Simulation summary

Calculations on the reaction O-H* + SiMe2Cl2 → O-SiMe2Cl* + HCl (first ligand exchange) on OH-functionalized amorphous SiO2 (4.1 groups/nm²) (1.45 nm² cell) with transition-state theory on RPBE//r2SCAN+rVV10 (remark: r2SCAN+rVV10 missed its lab check on barriers; one patch of a glass that a learned potential made) yield a log10(r/s⁻¹) per free site from the gas at 1 Torr and 100 °C of -19.0, a log10(r/s⁻¹) per free site from the gas at 1 Torr and 200 °C of -14.9, a log10(r/s⁻¹) per free site from the gas at 1 Torr and 300 °C of -12.2 and a log10(r/s⁻¹) per free site from the gas at 1 Torr and 400 °C of -10.3.